First-principles data

[G0W0@ωB97X-D3(BJ)//ωB97X-D3(BJ)] gaseous Mo(Me-amd), name: (N,N'-dimethylacetamidinato)molybdenum (remark: not checked against measurements): binding energy of occupied level 25, counted from the highest, with levels of like energy grouped = 26.4 eV, binding energy of occupied level 26, counted from the highest, with levels of like energy grouped = 28.8 eV
[G0W0@ωB97X-D3(BJ)//ωB97X-D3(BJ)] gaseous TaCl5(thf), name: pentachloro(tetrahydrofuran)tantalum (remark: not checked against measurements): binding energy of occupied level 25, counted from the highest, with levels of like energy grouped = 25.3 eV, binding energy of occupied level 26, counted from the highest, with levels of like energy grouped = 26.0 eV, binding energy of occupied level 27, counted from the highest, with levels of like energy grouped = 33.2 eV
[G0W0@ωB97X-D3(BJ)//ωB97X-D3(BJ)] gaseous Mo(vtms)(CO)5, name: pentacarbonyl(vinyltrimethylsilane)molybdenum (remark: not checked against measurements): binding energy of occupied level 25, counted from the highest, with levels of like energy grouped = 34.4 eV